DFT results

Crystal	Case	Method	Remark	Result
bare Cu(111)	reaction C4H3S* + H2 → thiophene + H* at a full inhibitor layer of thiophene (bound by thiophene → C4H3S* + ½ H2; 4.7 per nm²), 1.48 nm² cell	rev-vdW-DF2//r2SCAN+rVV10	r2SCAN+rVV10 missed its lab check on layers' densities and losses	activation barrier from the adsorbed state 1.13 eV; TS energy relative to separated reactants 1.08 eV; ΔE$_{r}$ for forming the adsorbed products from the non-interacting reactants -0.70 eV; overall energy change of reaction from isolated reactants to isolated products -0.08 eV; reaction energy including product desorption, relative to the separated reactants, with the surface annealed -0.21 eV; gaseous product desorption energy 0.61 eV
Ru(0001) (clean surface)	reaction Rh(acac)3 → C15H20O6Rh* + H* (by C-H scission; Rh(acac)3 = tris(acetylacetonato)rhodium) at a full inhibitor layer of aniline (bound by aniline → C6H6N* + ½ H2; 1.9 per nm²), less one molecule per cell,, in-plane cell area 1.57 nm²	r2SCAN+rVV10	-	partial charge of the reacting Ru atom at the transition state from Bader analysis 0.07 e; partial charge of the reacting C atom at the transition state from Bader analysis -0.09 e; partial charge of the reacting H atom at the transition state from Bader analysis -0.05 e
bare Co(0001)	reaction MoCl5 → MoCl5* (between the inhibitors) at a full inhibitor layer of ethanol (bound by EtOH → C2H5O* + ½ H2; 5.4 per nm²), 1.47 nm² cell	optB88-vdW//r2SCAN+rVV10	not checked against measurements; its electronic state is in doubt; the adsorbed precursor is ionized, so this holds only at about one per cell; the inhibitors move aside, over an unknown barrier; the top may be a constrained point on the way into the layer	activation barrier from the adsorbed state 0.49 eV
hydroxylated monoclinic ZrO2(-111), with 4.5 bridging OH per nm², carrying the product of O-H* + Ru(cymene)(chd) → O-Ru(cymene)(chd·H)*	reaction Ru(cymene)(chd·H)* + H2 → RuH(cymene)* + chd·H2, in-plane cell area 1.33 nm²	r2SCAN+rVV10	not checked against measurements	ΔE$_{r}$ for forming the adsorbed products from the non-interacting reactants 0.30 eV; overall energy change of reaction from isolated reactants to isolated products 1.40 eV; gaseous product desorption energy 1.10 eV
bare TiN(100) slab	reaction [C7H5O2]* + MoCl5 → Cl* + [C7H5O2]MoCl4* at a full inhibitor layer of benzoic acid (bound by PhCOOH → C7H5O2* + ½ H2; 5.6 per nm²), in-plane cell area 1.78 nm²	rev-vdW-DF2//r2SCAN+rVV10	not checked against measurements; from a constrained structure, not a true saddle; its electronic state is in doubt	TS energy relative to separated reactants 8.03 eV
bare Cu(111) versus methylated amorphous SiO2 (a model of SiOCH), with 2.8 Si-CH3 and 1.4 OH per nm²	initial uptake of triisobutylaluminium with no inhibitor, precursor at 10 Pa	transition-state theory on rev-vdW-DF2//r2SCAN+rVV10 (no better than guessing on published processes)	this method missed its lab check on sticking probabilities; first steps on ideal surfaces, not a film's selectivity; one patch of a glass that a learned potential made; the slab may have a lower form; this approach missed its lab check on selectivity; uptake on Cu(111) may be too high	lg of the substrate-to-substrate uptake rate ratio, Cu(111) divided by SiOCH, T = 150 °C 0.0; lg of the substrate-to-substrate uptake rate ratio, Cu(111) divided by SiOCH, T = 250 °C -0.5
amorphous SiO2 with 4.1 OH per nm²	reaction O-H* + HfCp(NMe2)3 → O-Hf(C5H5)(NMe2)2* + HNMe2 (HfCp(NMe2)3 = (cyclopentadienyl)tris(dimethylamido)hafnium) at a full inhibitor layer of (dimethylamino)dimethyl(octyl)silane (bound by SiMe2(nOct)(NMe2) + H* → SiC10H23* + C2H7N; 2.8 per nm²), less one molecule per cell,, 1.45 nm² cell, gas at 10 Pa	transition-state theory on rev-vdW-DF2//r2SCAN+rVV10	not checked against measurements; an unconfirmed saddle; one patch of a glass that a learned potential made; the reference layer relaxed to a lower form; the separated products may be too high; the slab has a lower form; with estimated vibrations	log10(r$_{net}$ / s⁻¹) per site at 150 °C, competing reactions neglected -11.2; log10(r$_{net}$ / s⁻¹) per site at 250 °C, competing reactions neglected -10.2; log10(r$_{net}$ / s⁻¹) per site at 350 °C, competing reactions neglected -9.5
H-passivated Ge(100)-2×1 with each dimer atom bonded to one H	MoOCl4 adsorbed, surface cell area 1.28 nm², p = 10 Pa	transition-state theory on r2SCAN+rVV10	not checked against measurements; an electron probably moves on adsorption	log10 θ$_{mol}$,eq (fractional, non-reactive) at 250 °C -3.7